Computed values

- monoclinic HfO2 (P21/c), Mo on Hf's site, charge -2, spin 1, about C1 symmetry, nucleus: O with 2 Hf at 1.98 to 2.07 Å and 1 Mo at 2.17 Å, 2.17 Å from the atom with the most spin: r²SCAN on HSE06 geometries (remark: this charge is never the stable one; in a test radical the isotropic part was over 25% off the all-electron value) isotropic hyperfine parameter a for ¹⁷O 0.99 MHz, b(¹⁷O) in A∥ = a + 2b -1.04 MHz
- alpha-quartz SiO2, platinum substituting for silicon, charge 0, spin 1, about C2 symmetry, nucleus: O with 2 Si at 1.60 to 1.61 Å, 3.99 Å from the atom with the most spin, mean of 2 alike: PBEsol on HSE06 geometries isotropic hyperfine parameter a for ¹⁷O -1.17 MHz, b(¹⁷O) in A∥ = a + 2b -1.41 MHz, ¹⁷O CQ -4.88 MHz, spin density integrated over the atom's Voronoi cell 0.016 electrons
- α-Al2O3 (R-3c), P on Al's site, charge -1, spin 1/2, about C3 symmetry, nucleus: O with 3 Al at 1.84 to 1.94 Å and 1 P at 1.88 Å, 1.88 Å from the atom with the most spin, mean of 3 alike: DFT-HSE06 isotropic hyperfine parameter a for ¹⁷O 3.21 MHz, b(¹⁷O) in A∥ = a + 2b -6.72 MHz, ¹⁷O CQ 1.94 MHz, asymmetry parameter η 0.33, spin density integrated over the atom's Voronoi cell 0.039 electrons, l = 1 component of the spin population in the atom's PAW sphere 0.021 electrons